Calculated properties

According to PET-OMAD-S (machine-learned potential), ScPt$_{2}$Al$_{3}$ (No. 191) (using the YPt$_{2}$Al$_{3}$ cell parameters) has a minimum optical phonon frequency ω$_{min}$ at the Γ point (imaginary modes negative) of -64.18 cm^-1.
According to WC, MgZn$_{3}$Se$_{3}$Te (No. 156) has a minimum optical phonon frequency ω$_{min}$ at the Γ point (imaginary modes negative) of 37.13 cm^-1.
At the rVV10 level, delta-GaSe (uniaxial ε_[11$\bar{2}$0] = +2%, ε$_{⊥}$ = 0) shows a minimum optical phonon frequency ω$_{min}$ at the Γ point (imaginary modes negative) of 11.40 cm^-1.
At the vdW-DF-cx level, tetragonal zircon BiVO$_{4}$ (No. 141) (+2.25% (001) biaxial strain, out-of-plane dimension fixed) shows a minimum optical phonon frequency ω$_{min}$ at the Γ point (imaginary modes negative) of 68.94 cm^-1.